| Compound | Space group | experiment | Functional | Remark | Result |
|---|---|---|---|---|---|
| rock-salt KCl | Fm-3m | zone-centre TO phonon = 142 cm⁻¹ (infrared reflectivity oscillator fit) | vdW-DF-cx | - | ω_TO(Γ) 139 cm⁻¹ |
| hausmannite (Mn3O4) | - | - | PBEsol+U, on the crystal relaxed again in that | the highest polar mode's | ω_TO(Γ) 593 cm⁻¹ |
| KF | Fm-3m | zone-centre TO phonon = 190 cm⁻¹ (cubic) | DFT-r2SCAN | - | ω_TO(Γ) 193 cm⁻¹ |
| rocksalt BrRb | Fm-3m, #225 | zone-centre TO phonon = 90 cm⁻¹ (far-infrared spectroscopy) | PET-OMat, harmonic, on a structure that the potential relaxed and DFT didn't | - | ω_TO(Γ) 75.7 cm⁻¹ |
| rutile F2Mn | P42/mnm, #136 | - | HSEsol | the highest polar mode's | ω_TO(Γ) 363 cm⁻¹ |
| HT-CoLiO2 | - | - | HSE06+D3 | the highest polar mode's | ω_TO(Γ) 643 cm⁻¹ |
| C | Fd-3m | zone-centre TO phonon = 1330 cm⁻¹ (diamond, 300 K), zone-centre LO phonon = 1332 cm⁻¹ (diamond) | PET-MAD, harmonic, on a structure that the potential relaxed and DFT didn't | - | ω_TO(Γ) 1262 cm⁻¹; longitudinal optical phonon frequency at the Γ point 1262 cm⁻¹ |
| cubic AlSb | - | zone-centre TO phonon = 319 cm⁻¹ (300 K) | revPBE+D3 | - | ω_TO(Γ) 324 cm⁻¹ |
| rock-salt PbTe | Fm-3m | zone-centre TO phonon = 1 THz (neutron scattering) | MS2 | - | ω_TO(Γ) 42.5 cm⁻¹ |
| B1 SSr | - | zone-centre TO phonon = 194 cm⁻¹ (NaCl type) | DFT-r2SCAN | - | ω_TO(Γ) 184 cm⁻¹ |
| zincblende AsIn | F-43m, #216 | zone-centre TO phonon = 27 meV (zincblende) | B3LYP | - | ω_TO(Γ) 201 cm⁻¹ |
| chalcopyrite GeP2Zn | I-42d, #122 | - | r2SCAN0 | the highest polar mode's | ω_TO(Γ) 415 cm⁻¹ |
| K3SbS4 | Cmc21 | - | r2SCANh | the highest polar mode's | ω_TO(Γ) 383 cm⁻¹ |
| rocksalt BrK | - | zone-centre TO phonon = 113 cm⁻¹ (infrared reflectivity oscillator fit) | RPBE | - | ω_TO(Γ) 82.9 cm⁻¹ |
| BiTeI | P3m1 | - | revPBE+D3 | the highest polar mode's | ω_TO(Γ) 154 cm⁻¹ |
| o-MnO3Tb | - | - | r2SCAN+D4 | the highest polar mode's | ω_TO(Γ) 591 cm⁻¹ |